First-principles data

HISS gives V_As near the interface of coherently strained In$_{0.5}$Ga$_{0.5}$As on InP(001) (0.8 Å into In$_{0.5}$Ga$_{0.5}$As from interface 1, local environment 1 Ga + 3 In) (remark: one site in one model; a metastable level in HSE06; the same calculation in HSE06 missed its lab check) a thermodynamic charge transition level ε(+3/+2) referenced to the In$_{0.5}$Ga$_{0.5}$As valence band maximum of 0.13 eV. HSE06 on r²SCAN geometries predicts that an O atom (bonded to 2 In, 1 Ga and 1 Zn; 3.63 Å from the defect) at interstitial H (charge -1; as a hydroxyl; nearest metals In at 2.6 Å, In at 2.6 Å, Ga at 2.7 Å, In at 2.7 Å and Ga at 3.0 Å) in amorphous indium gallium zinc oxide with an atomic ratio of In:Ga:Zn = 3:2:1 (remark: such values missed their lab check; a learned potential made the glass; it may ionize in a larger cell; metals trap two of the electrons, and in HSE06 such forms are almost never as stable as charge +1) has a ¹⁷O NMR quadrupolar coupling parameter C_Q of -2.65 MHz. HSE06 on r²SCAN geometries gives an O atom (bonded to 3 In and 1 Zn; 3.54 Å from the defect) at an O vacancy (charge +2; the missing O was bonded to 3 In; nearest metals In at 2.0 Å, In at 2.0 Å, In at 2.2 Å, In at 3.4 Å and In at 3.4 Å) in amorphous indium zinc oxide with an atomic In:Zn ratio of 2:1 (remark: such values missed their lab check; a learned potential made the glass) a ¹⁷O NMR quadrupolar coupling parameter C_Q of -3.30 MHz. LAK on r²SCAN geometries gives an O atom (bonded to 2 Ga and 1 Zn; to 1 Ga and 3 Zn without the defect; 1.56 Å from the defect) at an O vacancy (charge +2; the missing O was bonded to 2 Ga and 1 Zn; nearest metals Ga at 1.6 Å, Ga at 2.0 Å, Zn at 2.0 Å, Zn at 3.0 Å and Zn at 3.4 Å) in amorphous gallium zinc oxide with an atomic Ga:Zn ratio of 1:1 (remark: such values missed their lab check; a learned potential made the glass; includes a lasting rearrangement of the glass) a ¹⁷O NMR quadrupolar coupling parameter C_Q of 4.86 MHz. HSE06//r²SCAN+rVV10 gives the removal of one surface atom as Si(g) on 4H-polytype SiC(000$\bar{1}$) with one H atom bonded to each outermost C (0.98 nm² supercell) (remark: not checked against measurements; an upper bound; on the hexagonally stacked one of this polytype's two terraces) a removal energy at the easiest site found, with any ligands taken from the surface of 12.65 eV. DD-PBE0 on HSE06 geometries predicts that a substitutional bismuth impurity at the hafnium site (Bi$_\text{Hf}$) in zircon-type hafnium silicate (q = 0, S = 1/2, near-D2d symmetry) has a N↑ − N↓ summed over all Bi atoms of 0.27 electrons, a N↑ − N↓ summed over all Hf atoms of -0.01 electrons, a N↑ − N↓ summed over all O atoms of 0.72 electrons and a N↑ − N↓ summed over all Si atoms of 0.02 electrons. HISS + one-dimensional multiphonon theory with HSE06 coupling predicts that the magnesium-zinc pair (Mg$_\text{Zn}$–Zn$_\text{Ga}$) in IGZO (InGaZnO$_{4}$) (P2/m) (ordered cation arrangement, net magnetization 1 μB (q = 0), 0 μB (q = -1)) (remark: from an extrapolated curve; near or past the s-wave limit, so it only shows fast capture; such values missed their lab check badly, and real capture can be far faster) has a σ$_{p}$(T = 300 K) for direct multiphonon capture of a hole at a defect of charge -1 of 3.4e-13 cm². HSE06 ΔSCF on r²SCAN+rVV10 geometries gives a Si atom (bonded to 3 H and N, and to 2 O of the surface) of intact adsorbed trisilylamine on OH-terminated m-ZrO$_{2}$($\bar{1}$11) (4.5 bridging OH nm⁻²) (at a coverage of 0.75/nm²) (remark: not checked against measurements) a Si 2p3/2 core-level shift (CLS) referenced to Si coordinated by 3 H and N in gas-phase SiH$_{3}$(NSi$_{2}$H$_{6}$) of -1.53 eV. HISS gives substitutional rhenium (Re$_\text{C}$) in cubic diamond (carbon) (total magnetization (μB): 2 for q = +1, 1 for q = 0) (remark: such values missed their lab check) an emission FWHM at 0 K for electron capture in charge state +1 of 0.14 eV and a spectral width of the emission at T = 0 K (h⁺ capture, initial q = 0) of 0.13 eV. rev-vdW-DF2 gives an ordered monolayer of the amine C12H27N (R-NH2 → RNH2*, R = dodecyl) on uncoated beta-Ga$_{2}$O$_{3}$(010) (2-molecule cell, 2.91 molecules/nm²) (remark: not checked against measurements; the uncoated surface has a lower, rebuilt form; includes a rearrangement of the surface) a monolayer formation energy per molecule from the uncoated substrate and the vapor (negative values favorable) of -2.59 eV and an area-normalized reaction energy with respect to the uncoated substrate and the vapor (negative values favorable) of -7.5 eV/nm². PBEsol on HSE06 geometries gives a substitutional osmium impurity at the aluminum site (Os$_\text{Al}$) in wurtzite aluminum nitride (charge -1, spin 1, about C3v symmetry, nucleus: Al with 4 N at 1.88 to 1.90 Å, 5.42 Å from the atom with the most spin, mean of 3 alike) (remark: the isotropic part lacks core polarization) a ²⁷Al isotropic hyperfine coupling constant of 2.64 MHz and a ²⁷Al anisotropic hyperfine constant b (A∥ = a + 2b) of 0.19 MHz. rev-vdW-DF2 predicts that Rh(CO) on MnP-type RhSi(011) (axes b < a < c), Si termination, precovered with 2.5 Cl per nm² (supercell area of 1.58 nm²) has an adsorbate net charge from Bader charge analysis of -0.40 e, a Δφ on adsorption of -0.02 eV and a highest-frequency harmonic mode of the adsorbate of 1988 cm⁻¹. rev-vdW-DF2 gives atomic H adsorbed on Mo(321) precovered with 6.3 I per nm² (1.11 nm² cell) a shortest H–Mo bond length between adsorbate and surface of 1.85 Å. r2SCAN meta-GGA predicts that interstitial H in amorphous In-Sn-Zn oxide (In:Sn:Zn = 4:1:1) (150-atom sample no. 4, Fermi level at the conduction band minimum, against ½H2) (remark: a learned potential made the glass; not checked against measurements; the trap may ionise in a larger cell; includes a lasting rearrangement of the glass) has an energy of formation at the most favourable site as a hydroxyl group with two neighbouring trapped electrons (charge -1) of 0.71 eV. r2SCAN meta-GGA predicts that an O atom (bonded to 4 Zn; 2.97 Å from the defect) at an O vacancy holding one H (charge +1; as H on metal; the missing O was bonded to 4 Zn; nearest metals Zn at 1.9 Å, Zn at 2.0 Å, Zn at 2.1 Å, Zn at 2.7 Å and Zn at 3.4 Å) in amorphous indium zinc oxide with an atomic In:Zn ratio of 1:3 (remark: not checked against measurements; a learned potential made the glass; without the cell's charged background, about 0.2 eV higher per unit of positive charge; with the core hole its sign may differ) has an O 1s BE shift (initial state only) vs. mean O BE of the defect-free film of 0.29 eV and an O 1s binding energy shift in the initial-state approximation, relative to the same atom without the defect of 0.43 eV. ωB97M-V//ωB97X-D3(BJ) gives gaseous Sc(NH2)(OEt) (name: amido(ethoxo)scandium) (remark: not checked against measurements) an adiabatic electron affinity (AEA) of 0.66 eV.